First-principles data

Q: What does DFT-HSE06 give for triclinic C₁₅H₁₁IO₄ in P1̄, triclinic?
A: The calculated energy gap is 3.67 eV.

Q: What does DFT-r2SCAN give for Sr2Ir4InSb3 in P-4m2?
A: The ε″ (interband, 0.5 eV) is 65, the ε″ (interband, 0.75 eV) is 48, the ε″ (interband, 1 eV) is 32, the ε″ (interband, 1.25 eV) is 24, the ε″ (interband, 1.5 eV) is 20 and the ε″ (interband, 2 eV) is 13.